According to rev-vdW-DF2//r²SCAN+rVV10, the reaction N-H* + Si2Cl6 → N-Si(SiCl3)Cl2* + HCl (first ligand exchange; SiCl3 = trichlorosilyl) on Si(100)-2×1 surface with one NH₂ and one H per dimer and all NH₂ groups aligned on one side of the row (1.18 nm² cell) (remark: not checked against measurements) has an adsorption energy before reaction (negative if bound) of -0.72 eV, a reaction energy (from the separated reactants to the separated products) of -0.26 eV, a reaction energy (from the separated reactants to the adsorbed products, before desorption) of -1.09 eV and a desorption energy of the gaseous product of 0.83 eV.